According to RPBE, Mo diffusion in bulk fcc Rh (remark: the same calculation in r2SCAN missed its lab check) has a sum of migration energy and any defect formation energy of 3.68 eV.
According to RPBE, boundary diffusion of Co in fcc Cu along the Σ11 (113)[11̄0] symmetric tilt boundary (remark: the same calculation in r2SCAN missed its lab check) has an activation energy for diffusion along [11̄0] (including any defect formation energy) of 1.27 eV, an activation energy for diffusion along [332̄] (including any defect formation energy) of 1.62 eV, a minimum activation energy over directions, referenced to bulk diffusion of -0.57 eV and a ΔQ + E_seg for the direction of lowest activation energy, with ΔQ = Q_gb − Q_bulk of -0.57 eV.